With PBE, we obtain for Ti3MoCN (Imm2) (+3% uniaxial strain along [010], other dimensions held) a D(E) averaged from about 0.2 eV below to about 0.2 eV above EF of 0.478 states/eV per atom, an E_strain of 12.14 meV atom⁻¹ and a uniaxial stress (tension positive) of 9.614 GPa. Calculations on Hg₅Zn₃S₇Se (P3m1, trigonal) ((112̄0) in-plane biaxial strain of -1.5%, no out-of-plane cell relaxation) with PBE yield an average nearest-neighbor distance of 2.459 Å, a minimum distance from S to its nearest neighbors of 2.328 Å and a distance from S to its farthest first-shell neighbor of 2.552 Å. With PBEsol, we obtain for CoPdCuIn (F4̄3m, cubic) (at 4 GPa) a total magnetic moment per atom of 0.38 Bohr magnetons per atom. With LDA, we obtain for GaB₅N₆ (P6̄2m, hexagonal) ((112̄0) biaxial strain, ε = -0.8%) a computed lowest direct band-gap energy E_dir of 3.740 eV.